Computed values

r2SCAN meta-GGA predicts that orthorhombic Sn3RhSr3 (space group Imm2, no. 44) has an elastic shear modulus of 19 GPa and a modulus of elasticity of 49 GPa.
r2SCAN+rVV10 gives monoclinic NaSbI4 (space group P2/c, no. 13) a magnetic moment per atom of 0.00 μB per atom.
r2SCAN meta-GGA predicts that the (121) facet of orthorhombic AgLi3Se2 (space group Ibam, no. 72) has a γ_surf of 0.35 J/m2.
derived from the RPA on the volume (on r2SCAN's orbitals) gives rhombohedral ThB2C (space group R-3m, no. 166) a RPA partial density of Th of 7.84 g/cm^3.
r2SCAN meta-GGA predicts that LaRuSi2 (space group P21/m) has an enthalpy of formation of -0.88 eV atom⁻¹.
PBEsol+DMFT at 600 K predicts that orthorhombic Mn2Sr2O5 (space group Pbam, no. 55) has a proportion of states on the magnetic ions at that gap's poorer edge of 62 %.
r2SCAN+D4 predicts that orthorhombic MoBr2Cl2 (space group Immm, no. 71) has a bulk elastic modulus of 18 GPa.
r2SCAN meta-GGA gives the (10-13) facet of hexagonal BiCuCa (space group P6_3/mmc, no. 194) a γ_surf of 0.69 J/m2.
r2SCAN meta-GGA gives tetragonal Al4CdP4Se (space group I-4, no. 82) a bulk elastic modulus of 78 GPa.
the RPA on formation and cohesion (on r2SCAN's orbitals) predicts that corundum Ir2O3 has a RPA cohesive energy of 4.79 eV atom⁻¹ and a ΔE_f^RPA of -0.42 eV atom⁻¹.
r2SCAN meta-GGA predicts that the (013) surface of SrPd2Bi2 (space group P21/m) has a γ_surf of 0.64 J/m2.
r2SCAN meta-GGA predicts that the (101) facet of orthorhombic In2LaBr5 (space group Pnma, no. 62) has a valence band maximum below the vacuum level of 5.84 eV.
G₀W₀@r2SCAN gives rhombohedral Al6Na8Si6O25 (space group R3, no. 146) a theoretical smallest vertical QP gap minus fundamental QP gap (G₀W₀ without e–h interaction) of 0.00 eV.
AFQMC on cohesion (with the RPA's size correction) gives ilmenite NaSbO3 (space group R-3) an E_coh (AFQMC) of 4.19 eV atom⁻¹ and a correlation fraction of the cohesive energy (E_coh^corr/E_coh) of 49 %.
r2SCAN meta-GGA gives B19 IrMo a ρ of 16.24 g/cm^3, an E_hull (compound itself excluded from the hull) of -69 meV atom⁻¹, an energy of cohesion of 6.72 eV atom⁻¹ and a DOS at the Fermi level of 0.65 per eV per atom.
r2SCAN+rVV10 predicts that tetragonal InCd2AgSe4 (space group I-42m, no. 121) has a mean atomic volume of 28.0 Å³/atom.
r2SCAN meta-GGA predicts that monoclinic RuAsP (space group P2/m, no. 10) has an ε_∞ (r2SCAN) of 18.57.
r2SCAN meta-GGA predicts that the (110) facet of tetragonal Zn4Pt2Y (space group P4_2/mnm, no. 136) has a vacuum work function of 4.08 eV.
DFT (PBEsol) predicts that hexagonal AlFeLiH6 (space group P6_3, no. 173) has a bulk elastic modulus of 46 GPa.
derived from the RPA on the spins' coupling (on r2SCAN+U's orbitals) gives tetragonal MnCs2F5 (space group P4/mmm, no. 123) an energy gain of the best antiparallel spin arrangement over parallel alignment in the random phase approximation of 27 meV per magnetic atom.
r2SCAN+rVV10 gives the (10-10) facet of trigonal LiKSO4 a γ_surf of 0.53 J/m2.
revTPSS gives tetragonal Co2ZrSi2 (space group I4/mmm, no. 139) a mean atomic volume of 13.1 Å³/atom.
r2SCAN meta-GGA gives trigonal Al2Mg2Te2S3 (space group P-3m1, no. 164) a mean atomic volume of 24.7 Å³/atom.
r2SCAN meta-GGA gives the (101) surface of CaWO4 (space group I41/a) a γ_surf of 0.70 J/m2.